formula, symmetry, functional, θ_D from elastic constants [K]
Cu2ZnSiSe2Te2, Fmm2, DFT-LDA, 266.6
Ga2BAs2Sb, Imm2, PET-OMat-S+D3(BJ) (machine-learned potential), 341.9
Be3ZnS3Te, R3m, GGA-PBEsol, 452.2
Ti4N3, Cmmm, HSE, 719.8
Ti2CN4, P-3m1, GGA-PBEsol, 420.9
MgGa2PbN4, I-42m, r²SCAN, 471.6
Ti5Cr, Cmmm, GGA-PBEsol, 406.6
In4Ga2P3Sb3, Pmm2, GGA-PBEsol, 248.3